First-principles data

Ba3P2S8 (P-3m1) by hybrid DFT (HSE06) => median optical transition energy 7.794 eV
ZnCd4Se2S3 (C2) by MN12-SX => median optical transition energy 6.343 eV
Si4As3NO2 (P1) by HSE06+BSE => median optical transition energy 4.929 eV
Se2Te (C2) by EV93 => median optical transition energy 1.877 eV
Se2O (C2) by rev-vdW-DF2 => median optical transition energy 3.233 eV
Zn4STeSe2 (Pm) by hybrid DFT (HSE06) => median optical transition energy 6.378 eV
AgLiCdSiSeS3 (P1) by DFT (r2SCAN) => median optical transition energy 6.375 eV, formation energy referenced to the I-4 phases of AgLiCdSiS4 and AgLiCdSiSe4 2.540 meV/atom
GaAl5As6 (gallium aluminum arsenide) (P-4m2), neutral Ga-on-Al antisite defect (site 2 of 3), 48-atom cell by DFT (r2SCAN) => median optical transition energy 4.806 eV
HfS2Cl2 (C2/m) by rev-vdW-DF2 => median optical transition energy 6.279 eV
SrPbCa2Zn2S6 (Amm2) by DFT-PBEsol => median optical transition energy 5.062 eV
beta-osmium tetraphosphide (P-1) by DFT-PBEsol => median optical transition energy 4.129 eV
AgNCO (P21/m) by r2SCAN+D3(BJ) => median optical transition energy 5.594 eV
BaRa2Al3Si3H3 (R3) by hybrid DFT (HSE06) => median optical transition energy 3.565 eV, formation energy referenced to the P3m1 phases of RaAlSiH and BaAlSiH 1.832 meV/atom
LaScO4 (lanthanum scandium oxide) (Cm) by hybrid DFT (HSE06) => median optical transition energy 9.972 eV
KNaCdSnS4 (C2) by MS2 => median optical transition energy 6.257 eV
Mg4S3Te (P-4m2) by DFT-PBEsol => median optical transition energy 5.994 eV
Mg2GaAl2InO8 (Cm) by RS-DDH => median optical transition energy 13.91 eV
β-magnesium molybdate by SCAN => median optical transition energy 7.790 eV
Mg8N4H3F (R-3m) by hybrid DFT (HSE06) => median optical transition energy 7.486 eV
CaH4O2BrCl (Cm) by r2SCAN0 => median optical transition energy 11.92 eV
IrAsTe (P213) by DFT (r2SCAN) => median optical transition energy 3.736 eV
SnPtS4 (tin platinum sulfide) (C2/m) by DFT (LDA) => median optical transition energy 3.411 eV
corundum-type indium oxide by HSEsol => median optical transition energy 9.301 eV
Cs2NiBrCl5 (I4mm), I substituting for Cl (site 1 of 2), 20% I by DFT (r2SCAN) (remark: doubtful: two programs disagree under PBEsol) => median optical transition energy 2.927 eV
Li5CuO4 (lithium copper oxide) (C2/m) by hybrid DFT (HSE06) => median optical transition energy 6.607 eV
černýite (copper cadmium tin sulfide) by DFT (r2SCAN) (remark: doubtful: two programs disagree under PBEsol) => median optical transition energy 4.259 eV
Li10CuAgO8 (lithium copper silver oxide) (C2/m) by TASK => median optical transition energy 4.617 eV
ordered MgAs0.5Sb1.5 (Cmc21) by TASK => median optical transition energy 3.062 eV
Ba3SiS5 (P-43m) by hybrid DFT (HSE06) => median optical transition energy 7.584 eV
Bi3Sb5O4S8 (Imm2) by HSE12 => median optical transition energy 2.835 eV
Ag2AlBS4 (C2) by DSH => median optical transition energy 7.592 eV
CaSnGeP2 (R3m) by hybrid DFT (HSE06) => median optical transition energy 2.984 eV